Computed values

crystal	symmetry	system	theory	remark	result
In₃Au₄Zn	P4/mmm, tetragonal	with the lattice vectors of Mg₃Au₄Zn	GAM	-	density of states within about 0.2 eV of the Fermi level 0.334 states/eV per atom
YRu₂GeSi	I4mm, tetragonal	biaxially strained by +3% in the (001) plane	PBEsol	doubtful: the average over energy may be far from the value at the Fermi level itself, and can even change the other way	density of states within about 0.2 eV of the Fermi level 0.471 states/eV per atom
MgMn₂Au₃	P4/mmm, tetragonal	-	r2SCAN+rVV10	not the ground state	density of states within about 0.2 eV of the Fermi level 0.393 states/eV per atom; spin polarisation near the Fermi level -29.98 %; largest spin moment on one atom 4.272 μB
ZrAgGe2	P4/nmm	-	r2SCAN+D3(BJ)+SOC	-	density of states within about 0.2 eV of the Fermi level 0.393 states/eV per atom
WMoRu₄Ag₂	Amm2, orthorhombic	-	LDA	-	density of states within about 0.2 eV of the Fermi level 1.006 states/eV per atom
Mn3Ga2Al	Cmmm	+3% shear strain between [010] and [001]	r2SCAN+rVV10	-	density of states within about 0.2 eV of the Fermi level 0.443 states/eV per atom; spin polarisation near the Fermi level -34.68 %; largest spin moment on one atom 2.964 μB; energy relative to the unstrained cell 3.778 meV/atom; shear stress 3.073 GPa
SrAgPt₂Sn	I4̄m2, tetragonal	-	SCAN	-	density of states within about 0.2 eV of the Fermi level 0.432 states/eV per atom
HfSi	Cmcm	-	LDA	-	density of states within about 0.2 eV of the Fermi level 0.257 states/eV per atom